First-principles data

PdAl intermetallic (No. 198), palladium–aluminum divacancy by PBEsol (remark: the same calculation in r2SCAN missed its lab check on diffusion in compounds) → E_f,eff (300 °C, stoichiometric composition) 3.38 eV
Pt2Si (diplatinum silicide) (No. 139), complex of one Si atom on an Pt site and one Pt vacancy by PBEsol (remark: the same calculation in r2SCAN missed its lab check on diffusion in compounds) → E_f,eff (300 °C, stoichiometric composition) 3.64 eV
OsAl intermetallic (No. 221), osmium self-interstitial by RPBE (remark: not checked against measurements; uses lower magnetic states in which it wasn't relaxed) → E_f,eff (300 °C, stoichiometric composition) 5.76 eV
atomic Si(ads) on the Si-terminated (011) plane of MnP-type PdSi, lowest-energy termination, no surface reconstruction by PBEsol (remark: not checked against measurements; this ideal face wouldn't be stable in equilibrium) → effective energy of formation at 300 °C with respect to the bulk stoichiometric crystal 0.21 eV
the Al adatom on Al-terminated CsCl-type ScAl(100), ideal cut, lowest-energy termination by PBEsol (remark: not checked against measurements) → effective energy of formation at 300 °C with respect to the bulk stoichiometric crystal 1.06 eV
extra Ru atom adsorbed on the terminating Ru/Si layer of CsCl-type RuSi(110), ideal bulk termination by PBEsol (remark: not checked against measurements; its lowest form is Ru on Si's site plus Si adatom; uses lower magnetic states in which it wasn't relaxed) → effective energy of formation at 300 °C with respect to the bulk stoichiometric crystal 2.97 eV
Al vacancy on Al/Mo-terminated A15 Mo3Al(211), lowest-energy termination, no surface reconstruction by PBEsol (remark: not checked against measurements; its lowest form is Mo vacancy plus Mo on Al's site; this ideal face wouldn't be stable in equilibrium) → effective energy of formation at 300 °C with respect to the bulk stoichiometric crystal 1.60 eV
Ti5Si3 (pentatitanium trisilicide) (No. 193), silicon vacancy by PBEsol (remark: the same calculation in r2SCAN missed its lab check on diffusion in compounds) → E_f,eff (300 °C, stoichiometric composition) 2.16 eV
Al3Y intermetallic (No. 194), aluminum vacancy by PBEsol (remark: the same calculation in r2SCAN missed its lab check on diffusion in compounds) → E_f,eff (300 °C, stoichiometric composition) 1.60 eV
Al3Sc (scandium trialuminide) (No. 221), complex of one Al atom on an Sc site and one Sc vacancy by RPBE (remark: the same calculation in r2SCAN missed its lab check on diffusion in compounds) → E_f,eff (300 °C, stoichiometric composition) 2.62 eV
the Ru adatom on Al-terminated CsCl-type RuAl(111), ideal cut, lowest-energy termination by r²SCAN (remark: not checked against measurements; uses lower magnetic states in which it wasn't relaxed; this ideal face wouldn't be stable in equilibrium) → effective energy of formation at 300 °C with respect to the bulk stoichiometric crystal 0.29 eV
Cu2Al3 intermetallic (No. 164), complex of one Cu atom on an Al site and one Al vacancy by PBEsol (remark: the same calculation in r2SCAN missed its lab check on diffusion in compounds; its lowest form is Cu vacancy plus 2 × Cu on Al's site) → E_f,eff (300 °C, stoichiometric composition) 0.24 eV
niobium adatom on the silicon-terminated (10-10) face of C40-phase NbSi2, top atoms rearranged into the most stable geometry found in the bulk-terminated surface cell by RPBE (remark: not checked against measurements; its lowest form is Nb on Si's site plus Si adatom) → effective energy of formation at 300 °C with respect to the bulk stoichiometric crystal 1.34 eV
Ni3Si (trinickel silicide) (No. 221), silicon vacancy by RPBE (remark: the same calculation in r2SCAN missed its lab check on diffusion in compounds; uses lower magnetic states in which it wasn't relaxed) → E_f,eff (300 °C, stoichiometric composition) 1.94 eV
Ru2Si (Pnma), interstitial Si by RPBE (remark: not checked against measurements) → E_f,eff (300 °C, stoichiometric composition) 2.81 eV
the Al adatom on Al/Cu-terminated C2/m CuAl(20-1), ideal cut, cell with β = 125° by RPBE (remark: not checked against measurements; another, rearranged cut of this plane is lower; this ideal face wouldn't be stable in equilibrium) → effective energy of formation at 300 °C with respect to the bulk stoichiometric crystal -0.18 eV
Ni adatom on Ni/Si-terminated δ-Ni2Si(001), lowest-energy termination, no surface reconstruction by r²SCAN (remark: not checked against measurements; this ideal face wouldn't be stable in equilibrium) → effective energy of formation at 300 °C with respect to the bulk stoichiometric crystal -0.16 eV
single Rh vacancy on Al-terminated RhAl(100) (CsCl type), lowest-energy termination, no surface reconstruction by RPBE (remark: not checked against measurements; uses lower magnetic states in which it wasn't relaxed; this ideal face wouldn't be stable in equilibrium) → effective energy of formation at 300 °C with respect to the bulk stoichiometric crystal -0.17 eV
the Al vacancy on Ca-terminated C15 Al2Ca(100), ideal cut, lowest-energy termination by r²SCAN (remark: not checked against measurements; its lowest form is Ca vacancy plus Ca on Al's site; uses lower magnetic states in which it wasn't relaxed; this ideal face wouldn't be stable in equilibrium) → effective energy of formation at 300 °C with respect to the bulk stoichiometric crystal 0.37 eV
W5Si3 (pentatungsten trisilicide) (No. 140), complex of one Si atom on an W site and one W vacancy by RPBE (remark: the same calculation in r2SCAN missed its lab check on diffusion in compounds) → E_f,eff (300 °C, stoichiometric composition) 2.39 eV
Al adatom on Al/Ta-terminated D022 Al3Ta(112), ideal bulk termination by r²SCAN (remark: not checked against measurements; uses lower magnetic states in which it wasn't relaxed) → effective energy of formation at 300 °C with respect to the bulk stoichiometric crystal 0.67 eV
Si monovacancy on B20 RhSi(111) with Si termination, lowest-energy termination, no surface reconstruction by RPBE (remark: not checked against measurements; this ideal face wouldn't be stable in equilibrium) → effective energy of formation at 300 °C with respect to the bulk stoichiometric crystal 0.35 eV
Al adatom on Al/Y-terminated C15 Al2Y(111), lowest-energy termination, no surface reconstruction by PBEsol (remark: not checked against measurements; this ideal face wouldn't be stable in equilibrium) → effective energy of formation at 300 °C with respect to the bulk stoichiometric crystal 1.10 eV
ZrSi2 (zirconium disilicide) (No. 63), zirconium vacancy by RPBE (remark: the same calculation in r2SCAN missed its lab check on diffusion in compounds) → E_f,eff (300 °C, stoichiometric composition) 1.02 eV